Computed values

According to DFT (PBE), HgZnS2 (P3m1) has a cell volume per atom of 23.4 Å3/atom.